Calculated properties

non-crystalline In-Ga oxide of metal composition In:Ga = 1:2, Ga atom (bonded to 5 O; 2.81 Å from the defect) at an O vacancy holding two H (charge 0; as two H on metals; the missing O was bonded to 1 In and 2 Ga; nearest metals Ga at 2.0 Å, Ga at 2.2 Å, In at 2.3 Å, Ga at 2.8 Å and Ga at 3.5 Å) by HSE06 on r²SCAN geometries (remark: such values missed their lab check; a learned potential made the glass) → quadrupole coupling C_Q of ⁷¹Ga 11.0 MHz
amorphous In-Ga oxide (In:Ga = 1:5), Ga atom (bonded to 4 O and 1 H; to 5 O without the defect; 1.90 Å from the defect) at an O vacancy holding two H (charge 0; as two H on metals; the missing O was bonded to 3 Ga; nearest metals Ga at 2.0 Å, Ga at 2.1 Å, Ga at 2.5 Å, Ga at 3.4 Å and In at 3.5 Å) by LAK on r²SCAN geometries (remark: such values missed their lab check; a learned potential made the glass) → quadrupole coupling C_Q of ⁷¹Ga -26.3 MHz
In-Ga-Zn oxide (amorphous, 2:1:3 metal atomic ratio), Ga atom (bonded to 4 O at 1.82 to 1.92 Å), melt-quench model no. 7, without defects by HSE06 on r²SCAN geometries (remark: such values missed their lab check; a learned potential made the glass) → quadrupole coupling C_Q of ⁷¹Ga 21.8 MHz
In-Ga-Zn oxide (amorphous, 1:3:6 metal atomic ratio), Ga atom (bonded to 4 O at 1.81 to 1.90 Å), melt-quench model no. 7, without defects by r2SCAN (remark: such values missed their lab check; a learned potential made the glass; the sign means little, as η is near 1) → quadrupole coupling C_Q of ⁷¹Ga -12.3 MHz, field-gradient asymmetry η 0.94
non-crystalline Ga-Zn oxide of metal composition Ga:Zn = 2:1, Ga atom (bonded to 4 O; 3.62 Å from the defect) at an O vacancy (charge 0; the missing O was bonded to 2 Ga and 1 Zn; nearest metals Ga at 1.6 Å, Zn at 1.8 Å, Ga at 2.3 Å, Ga at 2.5 Å and Zn at 3.4 Å) by r2SCAN (remark: such values missed their lab check; a learned potential made the glass) → quadrupole coupling C_Q of ⁷¹Ga 21.2 MHz, field-gradient asymmetry η 0.16
amorphous Ga2O3, Ga atom (with a share of the trapped electrons; neighbours O at 1.88, 1.91 and 1.94 Å; nearest metal Ga at 2.50 Å; 1.63 Å from the defect) at an O vacancy (charge 0; the missing O was bonded to 3 Ga; nearest metals Ga at 1.5 Å, Ga at 1.6 Å, Ga at 2.1 Å, Ga at 3.2 Å and Ga at 3.4 Å) by LAK on r²SCAN geometries (remark: such values missed their lab check; a learned potential made the glass) → quadrupole coupling C_Q of ⁷¹Ga -15.1 MHz, field-gradient asymmetry η 0.61
In-Ga-Zn oxide (amorphous, 2:1:2 metal atomic ratio), Ga atom (bonded to 4 O; 3.60 Å from the defect) at interstitial H (charge +1; as a hydroxyl; nearest metals In at 2.6 Å, Zn at 2.7 Å, In at 2.7 Å, Ga at 2.7 Å and In at 3.0 Å) by LAK on r²SCAN geometries (remark: such values missed their lab check; a learned potential made the glass) → quadrupole coupling C_Q of ⁷¹Ga 25.9 MHz
amorphous Ga-Zn oxide (Ga:Zn = 5:1), Ga atom (with a share of the trapped electrons; neighbours O at 1.85, 1.86 and 1.90 Å; nearest metal Ga at 2.39 Å; 3.2 Å from the defect) at interstitial H (charge -1; as a hydroxyl; nearest metals Ga at 2.5 Å, Ga at 2.5 Å, Ga at 2.5 Å, Zn at 2.6 Å and Ga at 3.2 Å) by r2SCAN (remark: such values missed their lab check; a learned potential made the glass; metals trap two of the electrons) → quadrupole coupling C_Q of ⁷¹Ga -21.9 MHz, field-gradient asymmetry η 0.73